MS2 predicts that Ir3Te2 in R32, no. 155 has a mean density of states in a window of roughly ±0.4 eV centred on EF of 0.775 states/eV per atom.
r²SCAN predicts that NiCu6Al in P4/mmm has a mean density of states in a window of roughly ±0.4 eV centred on EF of 0.365 states/eV per atom.